compound  space group  case  functional  result
lanthanum ruthenium silicide (LaRuSi2)  P2_1/m  -  HSE12s  density of states within about 0.4 eV of the Fermi level 0.317 states/eV per atom
Ag2HPO4  P3_112  Cd dopant on an Ag site (CdAg) (5-fold site), 1 in 6  PBEsol  substitution energy -0.82 eV